First-principles data

Q: What does HSE06 give for cubic LaAlO3 [No. 221]?
A: The calculated band-gap energy is 4.9 eV.
As measured, LaAlO3 (perovskite) has a band gap of 5.6 eV (d-state bandgap).

Task: estimate the PBE result for tetragonal vanadium dioxide [No. 136] (on the lattice of NbO2).
Answer: ⟨dNN⟩ 1.950 Å and mean bond length between the V site and its 6 nearest neighbours 2.035 Å

Task: estimate the PW91 result for a two-dimensional crystal of Mo3Se5S (+1.5% biaxial strain in its plane) (remark: doubtful).
Answer: IP 5.6 eV

Q: What does MACE-MPA-0 (machine-learned potential) give for monoclinic NbAl2SbO8 [No. 8]?
A: The lowest zone-center optical phonon frequency (negative if imaginary) is 109.8 cm^-1.